DFT results

| compound | space group | method | G<sub>Hill</sub> [GPa] | VRH Young's modulus [GPa] | c<sub>11</sub> [GPa] | c<sub>12</sub> [GPa] | c<sub>13</sub> [GPa] | c<sub>33</sub> [GPa] |
|---|---|---|---|---|---|---|---|---|
| CdCuAgSiSe<sub>4</sub> | #82 | PET-OMat-S (machine-learned potential) | 19.85 | 53.06 | 71.97 | 48.22 | 44.84 | 68.52 |